DFT results

With r2SCAN, we obtain for TaPtZn (P-62m) an elastic constant (C11) of 370 GPa, an elastic constant (C12) of 159 GPa, an elastic constant (C13) of 143 GPa, an elastic constant (C33) of 332 GPa and an elastic constant (C44) of 83.3 GPa.
Calculations on LaAu2Sn2 (I4/mmm) with r2SCAN yield a field gradient Vzz (La) of 8.87 ×10²¹ V/m², a field gradient's asymmetry (La) of 0.00, a quadrupole coupling size (La) of 44.2 MHz, a highest NQR line (La) of 9.47 MHz, a field gradient Vzz (Sn) of -15.3 ×10²¹ V/m² and a field gradient's asymmetry (Sn) of 0.00.
With r2SCAN, we obtain for TaNb2Au2 (I4/mmm) a plasma frequency of 4.14 eV, a rms Fermi velocity of 4.16 ×10⁵ m/s, a resistivity times mean free path of 12.6 ×10⁻¹⁶ Ω m², a lowest plasma frequency of 3.11 eV, a highest plasma frequency of 4.57 eV and a resistivity times mean free path along best axis of 10.8 ×10⁻¹⁶ Ω m².
With r²SCAN+U, we obtain for Fr2NaFeF6 (Fm-3m) an electron density of states mass of 42 m_e, an effective density of conduction states at 300 K of 6.8e+21 per cm³, a distance to the next conduction band of its spin of 0.00 eV, a hole mass of 13 m_e, a hole density of states mass of 11 m_e and an effective density of valence states at 300 K of 9.3e+20 per cm³.